{"formula": "MgTi2Rh3", "sg": "P4/mmm", "case": "neutral B interstitial, 24-atom cell", "xc": "DFT-PBEsol", "average DOS within approximately ±0.4 eV of the Fermi level [states/eV per atom]": 0.616}
{"formula": "LaSc2O4", "sg": "Fd-3m", "xc": "DFT-PBEsol", "average DOS within approximately ±0.4 eV of the Fermi level [states/eV per atom]": 0.382}
{"formula": "Ag2Al2STe3", "sg": "P1", "xc": "DFT-PBEsol", "V/N [Å³/atom]": 27}
{"formula": "magnesium cadmium zinc telluride MgCdZn8Te10", "sg": "P1", "case": "neutral V_Te (site 6 of 10), 40-site supercell", "xc": "DFT-HSE06", "computed largest energy gap near the Fermi level [eV]": 2.047, "computed gap between the highest occupied and lowest unoccupied levels [eV]": 2.047}